Task: estimate the vdW-DF-cx result for the calcium zinc tungsten oxide CaZnW2O8 in I-4, No. 82.
Answer: highest zone-centre vibration of the computed cell 890.1 cm⁻¹

Task: estimate the HSE06 result for the niobium selenide Nb3Se in Pm-3n, No. 223.
Answer: highest zone-centre vibration of the computed cell 293.2 cm⁻¹, Poisson's ratio (Hill average) 0.293, longitudinal speed of sound in a polycrystal 5.763 km/s, transverse speed of sound in a polycrystal 3.116 km/s and elastic Debye temperature 405.7 K

Task: estimate the SevenNet-0 (machine-learned potential) result for AgScBaS2Te in Cmcm, No. 63.
Answer: highest zone-centre vibration of the computed cell 243.4 cm⁻¹

Task: estimate the MACE-MPA-0 (machine-learned potential) result for Au2SrBa4S4O4 in Immm, No. 71.
Answer: highest zone-centre vibration of the computed cell 431.6 cm⁻¹

Task: estimate the vdW-DF2 result for the K-Sr-Bi compound KSrBi in P4/nmm, No. 129.
Answer: highest zone-centre vibration of the computed cell 142.1 cm⁻¹

Task: estimate the r2SCAN+D3(BJ)-ATM result for Sr2SiO4 in Fddd, No. 70.
Answer: highest zone-centre vibration of the computed cell 907.5 cm⁻¹

Q: What does r2SCAN+rVV10 give for PbBrCl in P2_1/m, No. 11?
A: The highest zone-centre vibration of the computed cell is 184.1 cm⁻¹.

Q: What does r2SCAN+D3(BJ) give for the calcium tantalum oxide Ca2Ta2O7 in C2/m, No. 12?
A: The highest zone-centre vibration of the computed cell is 912.0 cm⁻¹.

Task: estimate the PBEsol result for Hf2SiGeO8 in I-4m2, No. 119.
Answer: highest zone-centre vibration of the computed cell 968.2 cm⁻¹ and energy of mixing from HfSiO4 and HfGeO4 in the I41/amd structure 6.567 meV/atom

Q: What does r2SCAN+D4 give for the barium strontium bismuth bromide BaSrBiBr in R-3m, No. 166?
A: The highest zone-centre vibration of the computed cell is 126.0 cm⁻¹.

Task: estimate the r2SCAN result for the gadolinium silver oxide GdAgO2 in R-3m, No. 166.
Answer: highest zone-centre vibration of the computed cell 599.1 cm⁻¹ and largest spin moment on one atom 6.915 μB

Q: What does optB88-vdW give for the gallium bismuth antimonide Ga2BiSb in P-4m2, No. 115 (remark: doubtful: the pseudopotential, basis or grid may have caused an error)?
A: The highest zone-centre vibration of the computed cell is 196.2 cm⁻¹.

Task: estimate the rVV10 result for SiSeS in P2/m, No. 10.
Answer: highest zone-centre vibration of the computed cell 489.3 cm⁻¹ and energy of mixing from SiS2 and SiSe2 in the P-3m1 structure 16.77 meV/atom

Task: estimate the HSE06+D3(BJ) result for HfTeS4 in C2/m.
Answer: highest zone-centre vibration of the computed cell 337.9 cm⁻¹

Task: estimate the rVV10 result for BiSb3Te6 in Cm, No. 8.
Answer: highest zone-centre vibration of the computed cell 154.6 cm⁻¹ and energy of mixing from Bi2Te3 and Sb2Te3 in the R3m structure 0.859 meV/atom

Q: What does HSE06 give for MgCu2Ga2S5 in Cm?
A: The highest zone-centre vibration of the computed cell is 406.3 cm⁻¹.

Task: estimate the EAM (force field) result for Ni3Ag in C2/m.
Answer: highest zone-centre vibration of the computed cell 280.4 cm⁻¹

Q: What does SevenNet-0 (machine-learned potential) give for BiSbNb2O8 in I-4, No. 82?
A: The highest zone-centre vibration of the computed cell is 746.3 cm⁻¹.

Task: estimate the PET-OMat-S (machine-learned potential) result for the Ir-Ga compound IrGa in Pnma, No. 62.
Answer: highest zone-centre vibration of the computed cell 225.1 cm⁻¹

Q: What does LDA give for AlTeAt in P-1?
A: The highest zone-centre vibration of the computed cell is 374.3 cm⁻¹.

Q: What does HSE06 give for the bismuth scandium aluminum oxide Bi2ScAlO6 in R3, No. 146?
A: The highest zone-centre vibration of the computed cell is 724.1 cm⁻¹ and the energy of mixing from BiAlO3 and BiScO3 in the R3c structure is 11.80 meV/atom.

Task: estimate the PBEsol result for In3ZnPTe2Se2 in P1, No. 1.
Answer: highest zone-centre vibration of the computed cell 323.7 cm⁻¹ and energy of mixing from ZnIn3PTe4 and ZnIn3PSe4 in the P1 structure 5.788 meV/atom

Task: estimate the PET-OMat-S (machine-learned potential) result for SnSiGe2 in Pmn2_1, No. 31.
Answer: highest zone-centre vibration of the computed cell 365.7 cm⁻¹ and energy of mixing from SnGe and SiGe in the Pmna structure 36.54 meV/atom

Q: What does HSE06 give for Al2GaAs3 in R3?
A: The highest zone-centre vibration of the computed cell is 362.5 cm⁻¹.

Task: estimate the r2SCAN result for Cd6Se5S in P31m, No. 157.
Answer: highest zone-centre vibration of the computed cell 261.8 cm⁻¹ and energy of mixing from CdS and CdSe in the P63mc structure 1.754 meV/atom

Q: What does r2SCAN give for the barium strontium calcium oxide BaSrCa2O8 in C2/m, No. 12?
A: The highest zone-centre vibration of the computed cell is 948.5 cm⁻¹.

Task: estimate the r2SCAN result for NbTa2AsP2 in Cc, No. 9.
Answer: highest zone-centre vibration of the computed cell 401.6 cm⁻¹ and energy of mixing from Nb3AsP2 and Ta3AsP2 in the Fdd2 structure -1.349 meV/atom

Task: estimate the MACE-MPA-0+D3(BJ) (machine-learned potential) result for FeO2 in P42nm (+0.8% uniaxial strain along [100]).
Answer: highest zone-centre vibration of the computed cell 476.1 cm⁻¹, energy relative to the unstrained cell -0.012 meV/atom and uniaxial stress, positive in tension 0.001 GPa

Q: What does r2SCAN give for InNaRb2I2Cl2 in P2/m, No. 10?
A: The highest zone-centre vibration of the computed cell is 163.0 cm⁻¹.

Q: What does r2SCAN give for Zr2Ge2TeSe in P4mm?
A: The highest zone-centre vibration of the computed cell is 245.4 cm⁻¹.

Task: estimate the PET-MAD-S 1.6 (machine-learned potential) result for HfNb4 in Fmmm.
Answer: highest zone-centre vibration of the computed cell 190.7 cm⁻¹

Q: What does r2SCAN give for rock-salt BaS in Fm-3m?
A: The highest zone-centre vibration of the computed cell is 177.3 cm⁻¹.